OH-terminated α-cristobalite SiO2(101) with 4.9 single Si-OH groups per nm², band of the rock of CH3 bonded to N (mixed with the antisymmetric deformation of CH3 bonded to N; the highest in wavenumber of 3 such; 3 modes per cell) at the reacting site after the step Mg-O-H* + Hf(NMe2)4 → Mg-O-Hf(NMe2)3* + HNMe2 (earlier: MgCp2 binds at O-H and loses Cp as CpH, then H2O replaces the grafted group's Cp with OH, releasing CpH), 1.6 nm² supercell
functional: r²SCAN+rVV10
remark: the product may have lower forms
weight of the assigned motion in the band: 68 %

Ru(0001) with 0.25 ML of O in hcp hollows, (2×2), band of the rock of CH3 bonded to C (the higher in wavenumber of 2 such; one mode per cell) at the reacting site after the step Pt(MeCp)Me3 → Pt(MeCp)Me2* + Me*, 1.0 nm² supercell
functional: r²SCAN+rVV10
remark: the product may have lower forms
weight of the assigned motion in the band: 71 %

W(110), with half a layer of O in threefold hollows (2×1), band of the rock of CH3 bonded to Si (mixed with the antisymmetric Si-C stretch of CH3 bonded to Si; the 2nd highest in wavenumber of 3 such; 2 modes per cell) at the reacting site after the step SiMe3(NMe2) → SiMe3* + NMe2*, 1.1 nm² cell
functional: r²SCAN+rVV10
remark: the product may have lower forms
weight of the assigned motion in the band: 51 %

(0001) surface of β-Si3N4 bearing 6.0 NH2 and 6.0 NH per square nanometer, band of the skeletal bend at Ru bonded to six C and N (mixed with the skeletal bend at C bonded to O and Ru; skeletal bend at CH bonded to two C and Ru; one mode per cell) at the reacting site after the step Ru(chd)(CO)3 → Ru(chd)(CO)2* + CO (chd = 1,3-cyclohexadiene), 1.5 nm² supercell
functional: r²SCAN+rVV10
remark: the product may have lower forms; less sure, as it couples to atoms that were held
weight of the assigned motion in the band: 30 %

surface-hydroxylated α-Al2O3(0001) with bridge-bonded OH at an areal density of 15.3 nm⁻², band of the Al-O stretch of OH bonded to two Al (one mode per cell) at the reacting site after the step O-H* + O-SiMe2(NMe2)* → (O)2SiMe2* + HNMe2 (earlier: SiMe2(NMe2)2 binds at O-H and loses NMe2 as HNMe2), 1.4 nm² supercell
functional: r²SCAN+rVV10
remark: the product may have lower forms; less sure, as it couples to atoms that were held
weight of the assigned motion in the band: 79 %

amorphous Si2N2O with 1.7 NH2, 3.4 OH and 3.4 NH per nm², band of the bend of OH bonded to Si (mixed with the rock of NH2 bonded to Si; antisymmetric Si-N stretch of NH bonded to two Si; the 3rd highest in wavenumber of 3 such; one mode per cell), 1.2 nm² cell
functional: r²SCAN+rVV10
remark: one small patch, and a learned potential made the glass
weight of the assigned motion in the band: 39 %

bare silicon (001) surface with a 2×1 reconstruction, band of the scissor of GeH2 bonded to Ge (mixed with the scissor of GeH2 bonded to two Ge; one mode per cell) at the reacting site after the step Ge2H6(g) → Ge2H5* + H* (at the two atoms of one dimer (bare Ge and bare Ge)), 2.4 nm² supercell
functional: r²SCAN+rVV10
remark: the product may have lower forms
weight of the assigned motion in the band: 73 %

pristine Ir(111), band of the bend of CH bonded to two C and Co (mixed with the C-C stretch of CH bonded to two C and Co; the highest in wavenumber of 6 such; 2 modes per cell) at the reacting site after the step CoCp(CO)2 → Co(C5H5)(CO)* + CO*, 1.0 nm² supercell
functional: r²SCAN+rVV10
remark: the product may have lower forms
weight of the assigned motion in the band: 57 %

pristine Cu(100), band of the skeletal bend at N bonded to two C and two Cu (mixed with the rock of CH3 bonded to N; symmetric Cu-N stretch of N bonded to two C and two Cu; one mode per cell) at the reacting site after the step SiMe3(NMe2) → SiMe3* + NMe2*, 1.0 nm² supercell
functional: r²SCAN+rVV10
remark: the product may have lower forms
weight of the assigned motion in the band: 45 %

aminated m-HfO2(001) carrying 3.8 μ2-NH2 and 3.8 μ2-OH per nm², band of the Hf-N stretch of NH bonded to two Hf and Mo (mixed with the antisymmetric Hf-O stretch of OH bonded to two Hf; bend of OH bonded to two Hf and Mo; one mode per cell) at the reacting site after the step N-H* + MoO2Cl2 → N-MoO2Cl* + HCl, 1.1 nm² supercell
functional: r²SCAN+rVV10
remark: the product may have lower forms; less sure, as it couples to atoms that were held
weight of the assigned motion in the band: 22 %

amorphous InGaZnO4 with 6.9 OH per nm², band of the bend of OH bonded to Ga (one mode per cell) at the reacting site after the step O-H* + O-AlCl2* → (O)2AlCl* + HCl (earlier: AlCl3 monomer binds at O-H and loses Cl as HCl), 1.2 nm² cell
functional: r²SCAN+rVV10
remark: one small patch, and a learned potential made the glass; other bonds also changed, which the equation doesn't show; the product may have lower forms
weight of the assigned motion in the band: 72 %

Si0.5Ge0.5(100)-(2×1) at 1 ML H coverage (one H on each dimer atom), band of the Hf-Si stretch of Si bonded to three Ge and Hf (mixed with the motion of the slab's own bonds; one mode per cell) at the reacting site after the step Si-H* + HfCl4 → Si-HfCl3* + HCl, 1.2 nm² supercell
functional: r²SCAN+rVV10
remark: one random arrangement of the alloy; the product may have lower forms; less sure, as it couples to atoms that were held
weight of the assigned motion in the band: 46 %

pristine Mo(110), band of the bend of CH bonded to two C and two Mo (mixed with the C-C stretch of CH bonded to two C and two Mo; the 6th highest in wavenumber of 7 such; 4 modes per cell) at the reacting site before the step C5H5* → C5H4* + H* (earlier: Cp is adsorbed alone), 1.1 nm² supercell
functional: r²SCAN+rVV10
weight of the assigned motion in the band: 60 %